With HSE06 hybrid DFT, we obtain for AuInTi (F-43m) (+2% (001) biaxial strain) a theoretical smallest direct gap of 0.954 eV.